r2SCAN + Boltzmann transport with a constant relaxation time gives Al3Ru2 (space group I4/mmm) (r2SCAN structure) (remark: this method missed its lab check on Hall coefficients for a constant mean free path; so anisotropic that a polycrystal's value can lie far from the mean) an ordinary weak-field Hall coefficient at 295 K (negative if electron-like) (field along a) of 3.99 ×10⁻¹⁰ m³/C, an ordinary weak-field Hall coefficient at 295 K (negative if electron-like) (field along c) of 2.96 ×10⁻¹⁰ m³/C and an ordinary weak-field Hall coefficient at 295 K (negative if electron-like) (averaged over directions) of 3.65 ×10⁻¹⁰ m³/C.
r2SCAN with HSE06 band edges gives a substitutional vanadium impurity at the indium site in indium gallium zinc oxide (ZnInGaO4) (space group R3m) (remark: this method missed its lab check) a highest stable charge of 2 e and a lowest stable charge of 0.00 e.
PBEsol on r2SCAN+rVV10 geometries predicts that an Y_Hf–V_O pair at the 180° domain wall lying in the (010) plane of the polar o-phase (Pca2₁) of Hf0.5Zr0.5O2 (with the tetragonal pattern kept and the polar layers in register, cations ordered in planes that alternate along c, charge +1, defect at (0, 0, 0) and (-0.25, -0.25, -0.25) of the non-polar parent's cell, 3-fold O site, one defect per 53 Å² of wall, wall moving with oxygen staying in its cation tetrahedron) (remark: not checked against measurements) has a barrier for the same area of wall without the defect of 0.127 eV.
r²SCAN predicts that an O atom (bonded to 4 In; 2.54 Å from the defect) (the lower in shift of 2 such) at interstitial H (charge -1; as H on metal; nearest metals In at 1.7 Å, In at 2.1 Å, In at 3.1 Å, Ga at 3.2 Å and Ga at 3.4 Å) in non-crystalline In–Ga–Zn oxide with [In]:[Ga]:[Zn] = 4:1:1 (remark: not checked against measurements; a learned potential made the glass; usually not the lowest form at this charge; without the cell's charged background, about 0.2 eV higher per unit of positive charge; with the core hole its sign may differ) has an initial-state O 1s binding-energy shift (relative to its element's mean in the defect-free film) of 0.24 eV and an initial-state O 1s binding-energy shift (relative to the same atom without the defect) of -0.14 eV.
r²SCAN gives polar o-HfO2 with 3.12% of the cations replaced by Ca and 1.56% of the O sites left vacant as compensation ((001) film at +1% biaxial strain, one quasi-random Hf31CaO63 cell, uniform polarization reversal with the polar and spacer layers swapping roles) (remark: not checked against measurements) a switching barrier of 23.2 meV per formula unit, an energy of the reversed state relative to the start, with the dopants left in place of 13.2 meV per formula unit and a spontaneous polarization (half the charge switched along c) of 44.7 μC/cm².
DD-r2SCAN predicts that a substitutional silver impurity at the hafnium site (Ag_Hf) in baddeleyite-type hafnia (net spin 1 μB at charge -2 and 0 μB at charge -3) (remark: the host also self-traps holes; such barriers missed their lab check, and real ones can be far lower) has a Marcus capture barrier (hole capture at charge -3) of 0.98 eV.
transition-state theory on optB88-vdW//r2SCAN+rVV10 (no better than guessing on published processes) predicts that the initial uptake of bis(acetylacetonato)dicarbonylruthenium with no inhibitor on clean Ru(0001) vs. SiOCH modelled as methylated a-SiO2 with 2.8 Si-CH3/nm² and 1.4 OH/nm² (precursor at 10 Pa) (remark: r2SCAN+rVV10 missed its lab check on sticking probabilities; first steps on ideal surfaces, not a film's selectivity; one patch of a glass that a learned potential made; the slab may have a lower form; this approach missed its lab check on selectivity; uptake on Ru(0001) may be too high) has a log10 of the uptake rate on Ru(0001) over that on SiOCH (250 °C) of 7.9 and a log10 of the uptake rate on Ru(0001) over that on SiOCH (350 °C) of 7.4.
PBEsol ΔSCF on r2SCAN geometries gives interstitial boron (B_i) in 4H-silicon carbide (4H polytype, charge +1, atom: B with 3 C at 1.74 Å and 6 Si at 2.21 to 2.27 Å, part of the defect) (remark: such values missed their lab check, which had only other elements) a core-level B 1s binding-energy shift (relative to B on Si's site at charge -1) of 1.59 eV.
PBEsol + transition-state theory with r2SCAN vibrations predicts that a zirconium self-interstitial (Zr_i) in zirconium monosilicide (ZrSi) (space group Cmcm) (remark: the same calculation in r2SCAN missed its lab check on diffusion in compounds; its lowest form is Zr on Si's site plus Si interstitial; a lower path may exist) has a log10 of the defect's own diffusion coefficient in cm²/s at 300 °C (along b) of -15.0.
HSE06+D3(BJ)//r2SCAN+rVV10 predicts that an individual gold atom adsorbed on Si(111) whose outermost atoms are each terminated by one hydrogen atom (including any reaction with the surface) (remark: the same calculation in r2SCAN+rVV10 missed its lab check; it reacts with the surface, and a lower structure may well be missing) has a binding energy against the free atom (positive if bound) of 0.90 eV.
r²SCAN gives Cu diffusing along the (11-24)[1-100] STGB of hcp Ru (remark: this method missed its lab check) a migration barrier of the pair of substitutional Cu and a vacancy on Ru sites (along [1-100]) of 1.64 eV, a migration barrier of the pair of substitutional Cu and a vacancy on Ru sites (along [22-4-3]) of 1.67 eV, a migration barrier of the Cu interstitial or interstitialcy (along [1-100]) of 2.19 eV and a migration barrier of the Cu interstitial or interstitialcy (along [22-4-3]) of 1.90 eV.
a collision-limit estimate on ωB97M(2)//PBE0-D3(BJ) predicts that the gas-phase reaction P(OiPr)3 → P(OiPr)2 + OiPr (remark: not checked against measurements) has a log10 of an upper bound on the high-pressure rate constant in s⁻¹ (200 °C) of -23.3, a log10 of an upper bound on the high-pressure rate constant in s⁻¹ (300 °C) of -15.6 and a log10 of an upper bound on the high-pressure rate constant in s⁻¹ (400 °C) of -10.1.